DFT results

We ran r2SCAN+rVV10//rev-vdW-DF2 on the reaction CH2C(CH2)O* → CH2C(CH)O* + H* on Ru(10-15) (remark: not checked against measurements) and found that its ΔE_r (each adsorbed species calculated separately) is -0.25 eV.
When a substitutional Fe impurity at the Si site in 4H-SiC (space group #186) (4H polytype, charge -1, spin 5/2, on the hexagonal site of Si, about C3v symmetry, nucleus: Si with 4 C at 1.85 to 1.90 Å, 3.08 Å from the atom with the most spin, mean of 3 alike) is calculated with HSE06, the N↑ − N↓ in the atom's Voronoi cell is 0.020 electrons, the N_s↑ − N_s↓ in the atom's PAW sphere is 0.002 electrons, the site-projected net spin of p character (PAW sphere) is 0.006 electrons and the N_d↑ − N_d↓ in the atom's PAW sphere is 0.004 electrons.
We ran r2SCAN on HSE06 geometries on interstitial O in cubic Y2O3 (space group Ia-3) (charge +1, spin 1/2, about C1 symmetry, nucleus: O with 4 Y at 2.22 to 2.33 Å, 2.94 Å from the atom with the most spin) (remark: in a test radical the isotropic part was over 25% off the all-electron value) and found that its ¹⁷O A_iso is -5.37 MHz and its oxygen-17 anisotropic hyperfine constant b, defined by A∥ = a + 2b is -5.05 MHz.
When the initial uptake of tetrakis(ethylmethylamido)hafnium with no inhibitor on bare W(110) versus amorphous SiO2 with 4.1 OH per nm² (precursor at 10 Pa) is calculated with transition-state theory on rev-vdW-DF2//r2SCAN+rVV10 (no better than guessing on published processes) (remark: this method missed its lab check on sticking probabilities; first steps on ideal surfaces, not a film's selectivity; one patch of a glass that a learned potential made; the slab has a lower form; this approach missed its lab check on selectivity; uptake on SiO2 may be too high; uptake on W(110) may be too high), the log10 of the uptake selectivity for W(110) over SiO2 (ratio of rates) at 150 °C is 0.0, the log10 of the uptake selectivity for W(110) over SiO2 (ratio of rates) at 250 °C is 0.0 and the log10 of the uptake selectivity for W(110) over SiO2 (ratio of rates) at 350 °C is 0.0.
We ran PBE0-D3(BJ)//ωB97X-D3(BJ) on the gas-phase dissociation Si(OtBu) → Si + OtBu (remark: not checked against measurements) and found that its BDE at 0 K is 4.47 eV.
When thermal ALD of Ni2Si on Ni-terminated δ-Ni2Si(100) (axes b < a < c) from Ni(Me-amd)2, then SiH3CH3 (doses: 10 Pa for 2 s then 100 Pa for 10 s, with 5 s purges, Me-amd: N,N'-dimethylacetamidinate) is calculated with a mean-field microkinetic model on optB88-vdW//rev-vdW-DF2 (worse than guessing on published processes) (remark: this model missed its lab check; growth from the precursor alone may be false; the precursor already loosens a ligand as it lands; the model has no sink for the precursor's carbon, so any that stays limits growth; saturation is unsure, as dense layers rebuild the surface; unlimited, CVD-like growth from an endless supply of gas, with solid C favoured), the net growth per cycle (GPC) of Ni at 100 °C is 500 atoms/nm² and the net growth per cycle (GPC) of Si at 100 °C is 280 atoms/nm².
We ran rev-vdW-DF2//r2SCAN+rVV10 on the reaction Mo(CO)6 → MoC6O6(CH3)* (in which the surface's Si-C bond parts, with what it took from the surface in brackets) on amorphous SiO2 with 4.1 Si-CH3 per nm² (1.45 nm² cell) (remark: not checked against measurements; may include the release of crowding strain; one patch of a glass that a learned potential made; the slab may have a lower form) and found that its final-state energy with products adsorbed, relative to reactants at infinite separation is 0.14 eV.
When a substitutional Ni impurity at the Y site in YAl3N4 (space group #8) (an ordered alloy) is calculated with DD-RSH-CAM (remark: the carriers may be the host's own; a charge may not be stable; this method missed its lab check), the maximum stable charge state, q_max is 4 e.
We ran BEEF-vdW on rescaled rev-vdW-DF2 geometries on substitutional O at the Co site 1.9 Å below the Co/Si-terminated CoSi2(110) surface (O relaxes off the site) (remark: the same calculation in rev-vdW-DF2 missed its lab check on pure metals; metastable, as the impurity lies over 1 eV lower away from the site) and found that its O-for-Co replacement energy (reservoirs: gaseous H2O minus H2, ferromagnetic bulk Co) is 1.87 eV and its segregation energy relative to the equivalent site 3.8 Å below the surface (negative if this site is favored) is -0.05 eV.
When CHC/Mo3Si(110) adlayer system with Si termination (1.35 nm² cell) is calculated with rev-vdW-DF2 (remark: not checked against measurements; the surface itself rearranges), the average formation energy per adsorbate at a coverage of 7.4 nm⁻², relative to gas-phase CH4 and H2 is 2.92 eV, the average formation energy per adsorbate at a coverage of 8.1 nm⁻², relative to gas-phase CH4 and H2 is 3.05 eV, the average formation energy per adsorbate at a coverage of 8.9 nm⁻², relative to gas-phase CH4 and H2 is 3.17 eV and the average formation energy per adsorbate at a coverage of 11.8 nm⁻², relative to gas-phase CH4 and H2 is 3.44 eV.
When self-trapped holes (peroxide, charge state +2) in amorphous In-Zn-O (In:Zn = 1:3) (on atoms within a few Å of an O site at the top of the valence band, originally bonded to Zn at 1.91 Å, Zn at 1.93 Å, Zn at 1.97 Å, Zn at 2.18 Å, Fermi level at the conduction band minimum, against the perfect film) is calculated with r²SCAN (remark: a learned potential made the glass; not checked against measurements, and a related check on crystals missed; one site in one model; the holes would rather be in the valence band), the defect formation energy, q = +2 is 1.95 eV.
We ran LAK on r2SCAN geometries on a Ga atom (bonded to 4 O at 1.84 to 1.86 Å) in a-In–Ga–Zn–O with cation ratio In:Ga:Zn = 2:2:1 (defect-free, quenched sample 8) (remark: such values missed their lab check; a learned potential made the glass) and found that its NQCC C_Q for Ga-71 is 13.6 MHz.
When a substrate-free ZrO2 film 6 cation layers thick, cut parallel to the (110) plane of the tetragonal P42/nmc crystal (indexed on a 3.6 × 3.6 × 5.2 Å cell, with 1 NH3 taken up on each face per 26 Å² cell) is calculated with HSE06 on r2SCAN+rVV10 geometries (remark: not checked against measurements; it may have no barrier to the lower form; only metastable), the surface energy per unit area (mean of both faces, relative to the crystal and free NH3 at 0 K) is 1.2 J/m², the total energy referenced to the bulk monoclinic (P21/c) crystal and isolated NH3 molecules at T = 0 K is 432.8 meV per cation and the total-energy change on adsorption per NH3 added to the pristine slab (negative if stabilizing) is -0.922 eV.
When the reaction Ru(EtCp)2 → C14H17Ru* + H* (by C-H scission; Ru(EtCp)2 = bis(ethylcyclopentadienyl)ruthenium) at a full inhibitor layer of bis(dimethylamino)dimethylsilane (bound by SiMe2(NMe2)2 → SiC6H17N2* + ½ H2; 0.7 per nm²) on bare Co(0001) (1.47 nm² cell) is calculated with optB88-vdW//r2SCAN+rVV10 (remark: not checked against measurements; the inhibitors move aside, over an unknown barrier), the apparent activation energy relative to the separated reactants is -0.76 eV and the ΔE‡ shift of the TS level by the inhibitor (inhibited − uninhibited, best site on each) is -0.31 eV.
We ran a collision-limit estimate on ωB97M-V//PBE0-D3(BJ) with Lindemann falloff on the gas-phase reaction Si3H8 → SiH3SiH2 + SiH3 (remark: not checked against measurements) and found that its log10 of the upper limit to the rate constant in s⁻¹ at 300 °C in 100 Pa of N2 is -10.2.
We ran PBEsol ΔSCF on r2SCAN+rVV10 geometries on a C atom (bonded to 3 H and C; 3.6 Å above the adsorbate-free surface's top heavy atom) of intact adsorbed AlEt3 on bare (010) surface of NiSi (space group Pnma, b < a and b < c) (coverage 0.89 per nm²) (remark: its lab check passed, but had no case like this; the thin slab distorts; the surface is metastable, as it has a lower form; at best metastable, as a reacted form is lower) and found that its C 1s core-level binding energy (CLBE, Fermi-level reference, aligned to one measured peak) is 284.20 eV.
We ran harmonic transition-state theory on r2SCAN+rVV10//rev-vdW-DF2 on the reaction NH3* + O* → NH2* + OH* on Cu(111) (remark: the same calculation in rev-vdW-DF2 missed its lab check on barriers) and found that its lg(k_rev/s⁻¹) at 300 °C, site-normalised, unit coverages is 8.6.
When a substitutional Ni impurity at the Al site in AlN (in its lowest form at each charge) is calculated with HSE06 (remark: not checked against measurements), the relaxation volume ΔV_rel of the 0 charge state is 1.4 Å3, the slope of the defect formation energy versus biaxial strain in the (001) plane (tensile positive) for charge state 0 is -21 meV/% and the dE_f/dε (uniaxial stress ∥ [100], tensile ε > 0, q = 0) is -8 meV/%.
We ran r2SCAN + a Boltzmann size-effect model on Pt2Si (space group #139) ((001) top surface, current in that plane and perpendicular to [100], single crystal with fully diffuse surfaces) (remark: not checked against measurements; its bulk resistivity comes from a calculation that missed its lab check) and found that its thin-film resistivity at 295 K and 5 nm thickness is 30.3 μΩ·cm, its thin-film resistivity at 295 K and 10 nm thickness is 17.6 μΩ·cm and its thin-film resistivity at 295 K and 20 nm thickness is 10.9 μΩ·cm.
When a Zn atom (bonded to 4 O; 3.45 Å from the defect) at an O vacancy holding one H (charge +1; as H on metal; the missing O was bonded to 2 Ga and 1 Zn; nearest metals Ga at 1.8 Å, Zn at 1.9 Å, Zn at 2.5 Å, Ga at 3.2 Å and Zn at 3.6 Å) in amorphous Ga-Zn oxide (Ga:Zn = 1:2) is calculated with r²SCAN (remark: not checked against measurements; a learned potential made the glass; includes a lasting rearrangement of the glass; without the cell's charged background, about 0.2 eV higher per unit of positive charge; with the core hole its sign may differ), the initial-state Zn 1s core-level shift (CLS) from the mean Zn binding energy in the defect-free film is 0.15 eV and the defect-induced initial-state shift in the Zn 1s binding energy of the same atom is -0.12 eV.
When an unsupported (110) film with a thickness of 1.82 nm, made of WSi2 (space group #139) (8 atomic layers, 300 K, current along [1-1-1]) is calculated with RPBE on rescaled r2SCAN geometries (remark: not checked against measurements), the G_ball/W (ΔE_F = -0.2 eV) is 10.1 G₀/nm, the G_ball/W (ΔE_F = -0.1 eV) is 9.23 G₀/nm, the G_ball/W (ΔE_F = +0.1 eV) is 7.84 G₀/nm and the G_ball/W (ΔE_F = +0.2 eV) is 6.94 G₀/nm.
We ran ωB97M-V/SMD//B3LYP-D4 with 12 explicit outer waters on the aqueous [Zn(C2H5O7P2)(H2O)4]⁻ ion (octahedral, singlet, ligand bound by 2 phosphoryl O, protonated at alcohol O and phosphoryl O; ligand, in any protonation state: 1-hydroxyethane-1,1-diphosphonate) and found that its combined IAO charge of all outer-sphere H2O molecules is -0.26 e.
When wurtzite AlN co-doped with Ca (16.7% of cation sites) and Ge (16.7% of cation sites) (stress-free, one quasi-random Al32Ca8Ge8N48 cell) is calculated with r2SCAN+rVV10, the average Bader charge per Al atom is 2.49 e, the average Bader charge per Ca atom is 1.43 e, the average Bader charge per Ge atom is 2.03 e and the average Bader charge per N atom is -2.24 e.
We ran HSE06 on a substitutional Br impurity in Ge (with the pure elements as reservoirs) (remark: an unsure finite-size correction; not checked against measurements) and found that its formation energy ΔE_f with the Fermi level at the center of the bandgap is 2.88 eV, its defect charge state q (E_F at midgap) is 1 e, its ΔE_f(q = +2) with the Fermi energy at the VBM is 2.41 eV, its ΔE_f(q = +1) with the Fermi energy at the VBM is 2.50 eV and its ΔE_f(q = 0) with the Fermi energy at the VBM is 2.95 eV.